SnSiGe₂O₈ in Pmmm, no. 47 by PBEsol -> ρ_calc 5.941 g/cc, average distance from each atom to its closest neighbor 1.870 angstrom, lattice parameter a 2.922 angstrom, lattice constant b 6.337 angstrom, unit-cell parameter c 6.342 angstrom, average distance from Si to its 6 nearest neighbors 1.872 angstrom
VS₂ in P6₃/mmc, no. 194, freestanding sheet, 4 layers by PBEsol (remark: doubtful) -> E_vac − E_F 6.07 eV